{"formula": "Al6N3As2Sb", "sg": "Cm", "xc": "PET-MAD-S 1.6 (machine-learned potential)", "wavenumber of the lowest-lying optical phonon at the Brillouin zone centre (negative if imaginary) [1/cm]": 77.28}
{"formula": "V2CTe", "sg": "P63/mmc", "xc": "hybrid DFT (HSE06)", "remark": "without LO-TO splitting", "highest-frequency Γ mode without LO–TO splitting [1/cm]": 630}
{"formula": "NOF", "sg": "P212121", "xc": "HSE06+D3(BJ)", "remark": "doubtful: it relaxed to a cell whose proportions differ from the given one's by over 8%", "computed smallest direct gap [eV]": 5.506, "VRH shear modulus G [GPa]": 1.87, "modulus of elasticity (Hill average) [GPa]": 4.91, "isotropic Poisson ratio (VRH)": 0.312}
{"formula": "Ni2Cu4Al", "sg": "R3m", "case": "biaxially strained by -2.4% in the (0001) plane", "xc": "EAM (force field)", "volume [Å³/atom]": 12}
{"formula": "MgSn2Se3", "sg": "C2/c", "xc": "DFT (r2SCAN)", "hole effective mass (harmonic mean over directions) [m_e]": 0.186, "ΔE relative to the Immm configuration [meV per atom]": 2.114}
{"formula": "CrMn2Pt", "sg": "Fm-3m", "xc": "MS-PBEl", "remark": "doubtful", "volume [Å³/atom]": 14}
{"formula": "Zr12ScAl5N6", "sg": "P-62m", "xc": "PET-OMat-S (machine-learned potential)", "C44 [GPa]": 78.17, "isotropic Poisson ratio (VRH)": 0.242, "longitudinal sound speed in the polycrystalline material [km s⁻¹]": 6.306, "transverse elastic wave velocity in the polycrystal [km s⁻¹]": 3.678, "elastic-constant Debye temperature TD [K]": 473.9}
{"formula": "Sc2Rh4CdAl", "sg": "P4/mmm", "xc": "hybrid DFT (HSE06)", "DOS within ~0.2 eV of EF [states/eV per atom]": 0.252}
{"formula": "Al4P3Bi", "sg": "I-42m", "xc": "DFT (PBEsol)", "VRH shear modulus G [GPa]": 38.60, "modulus of elasticity (Hill average) [GPa]": 98.48, "C11 [GPa]": 108.8, "C12 [GPa]": 55.20, "C13 [GPa]": 56.00}
{"formula": "NiRhF6", "sg": "P312", "xc": "PET-OMat-S (machine-learned potential)", "remark": "without LO-TO splitting", "highest-frequency Γ mode without LO–TO splitting [1/cm]": 576}
{"formula": "C8H10N2O6", "sg": "P1", "xc": "M11", "computed smallest direct gap [eV]": 9.903}
{"formula": "FeCo5Al2", "sg": "I4/mmm", "xc": "MACE-MPA-0 (machine-learned potential)", "VRH shear modulus G [GPa]": 93.36, "modulus of elasticity (Hill average) [GPa]": 240.5, "C11 [GPa]": 352.4, "C12 [GPa]": 61.59, "C13 [GPa]": 155.9, "C33 [GPa]": 249.6}